Computed values

Sc-doped Σ5 (310)[001] symmetric tilt grain boundary in bcc Mo, 1.27 solute atoms/nm² / DFT (r2SCAN) (remark: this method missed its lab check) / most negative segregation energy among the sites, from the most stable site in bulk Mo (negative = attractive) -0.34 eV
YF3 (010) surface, ligand transfer F* + TiCl4 → Cl* + TiFCl3, which hands Cl to a top Y atom (originally bonded to 8 F), 1.66 nm² surface cell / r²SCAN+rVV10 (remark: not checked against measurements) / ΔE_min of the bound states found relative to the separated reactants -1.34 eV / E(separated products) − E(most strongly bound state found) 1.25 eV
gas-phase dissociation Cr(CO)5(NCMe)⁺ → Cr(CO)5 + MeCN⁺, NCMe: acetonitrile / ωB97M-V//ωB97X-D3(BJ) (remark: not checked against measurements; far from the other functionals; the double hybrid and the other functionals disagree) / reaction energy for dissociation at 0 K 6.47 eV
wurtzite AlN [P63mc], Pd on Al's site, neutral, 3 unpaired electrons / r²SCAN + T-matrix (remark: not checked against measurements; leaves out scattering by the defect's spin or reorientation) / lowest-lying phonon scattering resonance frequency, phase-shift derived, sharp or broad 3.3 THz